Computed values

Within HSE06, the N–Zn complex (N_O–Zn_Sn) in rutile tin dioxide (charge +2, spin 1/2, about C1 symmetry, nucleus: Zn with 3 O at 1.86 to 1.91 Å and 1 N at 2.17 Å, part of the defect, 2.17 Å from the atom with the most spin) (remark: the isotropic part lacks core polarization) is found to have an isotropic ⁶⁷Zn hyperfine coupling a of 0.88 MHz and an axial ⁶⁷Zn hyperfine coupling b (A∥ = a + 2b) of 4.73 MHz.

Within HSE06 (partly with r2SCAN force constants) + T-matrix, N-site H in β-silicon nitride (H on N(2c, C3 axis), -2 charge state, off-site relaxation to a vacancy–interstitial complex) (remark: not checked against measurements; the defect's scattering is probably a little low; a charged defect's resonance can depend on the cell's size; this method makes the pure crystal's conductivity far too high; rough, as an atom is too loosely held to be harmonic) is found to have a lowest resonant phonon-scattering frequency (sharp or broad, from the scattering phase shifts) of 6.9 THz.

The C–Nb complex (C_O–Nb_Hf) in m-hafnia (charge -2, spin 1/2, on the O site with 4 Hf at a mean 2.20 Å, about C1 symmetry, nucleus: Hf with 6 O at 2.06 to 2.27 Å and 1 C at 2.20 Å, 3.43 Å from the atom with the most spin) was studied in HSE06, where its net spin on the atom (in its Voronoi cell) equals 0.011 electrons and its net d spin on the atom (in its PAW sphere) equals 0.011 electrons.

monoclinic (P21/c) HfO2 with Y on 6.25% of the cation sites and P on 6.25% of the cation sites (stress-free, one quasi-random Hf28Y2P2O64 cell) was studied in HSE06 on r2SCAN+rVV10 geometries (remark: not checked against measurements), where its highest filled level relative to the polar Pca21 phase's (aligned at the anions) equals -0.06 eV and its lowest empty level relative to the polar Pca21 phase's (aligned at the anions) equals -0.44 eV.

N₂O* → NO* + N* on Mo(110) precovered with 1.7 C₆H₆/nm² (1.75 nm² surface supercell) was studied in optB88-vdW//rev-vdW-DF2 (remark: not checked against measurements; an adsorbed state may be short-lived; it may split as it lands), where its reaction energy (each species adsorbed separately) equals -2.19 eV.

Within HSE06 ΔSCF on r2SCAN+rVV10 geometries, a C atom (in C8H17Cu2N2; bonded to H, N and 2 C; one of 2 alike) of the adsorbed product of the step O-H* + [Cu(iPr-amd)]2 → O-Cu2(iPr-amd)* + HiPr-amd (iPr-amd = N,N'-diisopropylacetamidinato) on hydroxylated (0001) surface of α-Al₂O₃ with a bridging OH density of 15.3 nm⁻² (coverage = 0.73/nm2) (remark: not checked against measurements; the product may have lower forms) is found to have a core-level C 1s binding-energy shift (relative to C bonded to H, N and 2 C in gaseous [Cu(iPr-amd)]2) of -0.46 eV.

An O atom (bonded to 2 In, 1 Ga and 1 Zn at 1.85 to 2.41 Å) in a-InGaZnO (In:Ga:Zn = 2:1:3) (defect-free, melt-quenched sample 4) was studied in LAK on r2SCAN geometries (remark: such values missed their lab check; a learned potential made the glass), where its quadrupole coupling C_Q of ¹⁷O equals 2.50 MHz.

Within HSE06, an interstitial Co atom in hafnon (hafnium silicate) (chemical potentials referenced to the elemental phases) (remark: a lower state may be missing; a hybrid suits this metal reservoir poorly; not checked against measurements) is found to have a formation energy with Fermi level in mid gap of 2.54 eV, a most stable charge with Fermi level in mid gap of 1 e, a formation energy with Fermi level at valence band top (charge +3) of -5.33 eV, a formation energy with Fermi level at valence band top (charge +2) of -4.22 eV, a formation energy with Fermi level at valence band top (charge +1) of -1.08 eV and a formation energy with Fermi level at valence band top (charge 0) of 4.58 eV.